Simulation summary

Within r²SCAN-L, trigonal CdGeTeO6 [No. 149] is found to have a formation energy of -1.39 eV per atom.